{"compound": "cubic Sn4Au3AgSb4", "space_group": "P-43m, no. 215", "method": "MACE-MPA-0 (machine-learned potential)", "transverse speed of sound in a polycrystal [km/s]": 0.643, "elastic Debye temperature [K]": 72.89}
{"compound": "orthorhombic ScLa3O6", "space_group": "Amm2, no. 38", "system": "N replacing O (N_O) (next to 2 Sc), 1 of 18 replaced", "method": "r2SCAN+D3(BJ)-ATM", "net spin moment of the cell [μB]": 1, "largest spin moment on one atom [μB]": 0.692}
{"compound": "Ti2RhS4", "space_group": "C2/m", "system": "(110) surface, 9.7 Å film", "method": "LDA", "remark": "doubtful: it includes the strain energy of another functional's geometry", "surface energy [J/m²]": 1.13}
{"compound": "hexagonal CuSrGe", "space_group": "P-6m2, no. 187", "system": "neutral Cu vacancy (V_Cu), 24-atom supercell, referenced to the pure elements", "method": "r2SCAN", "remark": "doubtful", "formation energy [eV]": 0.94}